Compound & Symmetry & Case & Method & r2SCAN Ziman electron-phonon resistivity at 77 K, SOC-corrected where applicable [μΩ-cm] \\
\hline
rock-salt scandium bismuthide & Fm-3m, cubic & - & the Boltzmann equation for a metal (r2SCAN, scaled by Ziman's formula, with PBEsol's spin-orbit correction) & 3.83 \\
HgSb2 & P-3m1, trigonal & - & the Boltzmann equation for a metal (r2SCAN, scaled by Ziman's formula, with PBEsol's spin-orbit correction) & 8.81 \\
Zr2AsTe2 & R-3m, rhombohedral & spin-orbit: if heavy & the Boltzmann equation for a metal (r2SCAN, scaled by Ziman's formula, with PBEsol's spin-orbit correction) & 9.30 \\
In3Te2Se2 & C2/m, monoclinic & - & the Boltzmann equation for a metal (r2SCAN, scaled by Ziman's formula, with PBEsol's spin-orbit correction) & 17.29 \\
Ta4Ni2N & Fd-3m & - & the Boltzmann equation for a metal (r2SCAN, scaled by Ziman's formula, with PBEsol's spin-orbit correction) & 19.69 \\
Re7B3 & P63mc & - & the Boltzmann equation for a metal (r2SCAN, scaled by Ziman's formula, with PBEsol's spin-orbit correction) & 16.42 \\
Hf2CBi & P63/mmc, hexagonal & spin-orbit: if heavy & the Boltzmann equation for a metal (r2SCAN, scaled by Ziman's formula, with PBEsol's spin-orbit correction) & 4.27 \\
Hf3C2S & P63/mmc, hexagonal & - & the Boltzmann equation for a metal (r2SCAN, scaled by Ziman's formula, with PBEsol's spin-orbit correction) & 2.33 \\
ThPtAl6 & P4/mmm, tetragonal & - & the Boltzmann equation for a metal (r2SCAN, scaled by Ziman's formula, with PBEsol's spin-orbit correction) & 4.39 \\
Hf3GaC & Cmcm, orthorhombic & - & the Boltzmann equation for a metal (r2SCAN, scaled by Ziman's formula, with PBEsol's spin-orbit correction) & 4.87 \\
Sc3SnSb2 & Cmcm, orthorhombic & spin-orbit: if heavy & the Boltzmann equation for a metal (r2SCAN, scaled by Ziman's formula, with PBEsol's spin-orbit correction) & 10.26 \\
TiV4W & F-43m, cubic & - & the Boltzmann equation for a metal (r2SCAN, scaled by Ziman's formula, with PBEsol's spin-orbit correction) & 17.27 \\
ScZrOs2 & Fm-3m, cubic & - & the Boltzmann equation for a metal (r2SCAN, scaled by Ziman's formula, with PBEsol's spin-orbit correction) & 1.20 \\
epsilon-Fe2N-type ditungsten carbide & - & - & the Boltzmann equation for a metal (r2SCAN, scaled by Ziman's formula, with PBEsol's spin-orbit correction) & 10.54 \\
kotulskite (palladium monotelluride) & P63/mmc, hexagonal & - & the Boltzmann equation for a metal (r2SCAN, scaled by Ziman's formula, with PBEsol's spin-orbit correction) & 7.32 \\
TaMo8 & I4/mmm & - & the Boltzmann equation for a metal (r2SCAN, scaled by Ziman's formula, with PBEsol's spin-orbit correction) & 0.71 \\
GeSiTe3 & P-31m, trigonal & - & the Boltzmann equation for a metal (r2SCAN, scaled by Ziman's formula, with PBEsol's spin-orbit correction) & 25.65 \\
Hf8N5 & P-4m2 & - & the Boltzmann equation for a metal (r2SCAN, scaled by Ziman's formula, with PBEsol's spin-orbit correction) & 10.03 \\
Pt7Cu & Fm-3m, cubic & - & the Boltzmann equation for a metal (r2SCAN, scaled by Ziman's formula, with PBEsol's spin-orbit correction) & 2.76 \\
hafnium indium carbide MAX phase & - & - & the Boltzmann equation for a metal (r2SCAN, scaled by Ziman's formula, with PBEsol's spin-orbit correction) & 2.00 \\
kagome CsTi3Bi5 & - & - & the Boltzmann equation for a metal (r2SCAN, scaled by Ziman's formula, with PBEsol's spin-orbit correction) & 8.24 \\
HfNb2C2 & R-3m, rhombohedral & spin-orbit: if heavy & the Boltzmann equation for a metal (r2SCAN, scaled by Ziman's formula, with PBEsol's spin-orbit correction) & 1.63 \\
Th2Ge3Sb & Amm2, orthorhombic & spin-orbit: if heavy & the Boltzmann equation for a metal (r2SCAN, scaled by Ziman's formula, with PBEsol's spin-orbit correction) & 5.78 \\
PbLa4Se3 & I4/mmm, tetragonal & - & the Boltzmann equation for a metal (r2SCAN, scaled by Ziman's formula, with PBEsol's spin-orbit correction) & 6.95 \\
ordered Hf0.25Ti0.75N & Pm-3m, cubic & - & the Boltzmann equation for a metal (r2SCAN, scaled by Ziman's formula, with PBEsol's spin-orbit correction) & 2.15 \\
PtSn4 & Ccce & - & the Boltzmann equation for a metal (r2SCAN, scaled by Ziman's formula, with PBEsol's spin-orbit correction) & 7.25 \\
Ca3Ir4Ge4 & I-43m, cubic & - & the Boltzmann equation for a metal (r2SCAN, scaled by Ziman's formula, with PBEsol's spin-orbit correction) & 35.18 \\
RaNb7O9 & P4/mmm & - & the Boltzmann equation for a metal (r2SCAN, scaled by Ziman's formula, with PBEsol's spin-orbit correction) & 3.32 \\
ScHf3 & P63/mmc, hexagonal & - & the Boltzmann equation for a metal (r2SCAN, scaled by Ziman's formula, with PBEsol's spin-orbit correction) & 8.65 \\
HfTiSb & I4/mmm & spin-orbit: if heavy & the Boltzmann equation for a metal (r2SCAN, scaled by Ziman's formula, with PBEsol's spin-orbit correction) & 4.44 \\
Hf3InC2 MAX phase & - & - & the Boltzmann equation for a metal (r2SCAN, scaled by Ziman's formula, with PBEsol's spin-orbit correction) & 2.78 \\
HfCuCd2 & I4/mmm, tetragonal & - & the Boltzmann equation for a metal (r2SCAN, scaled by Ziman's formula, with PBEsol's spin-orbit correction) & 4.23 \\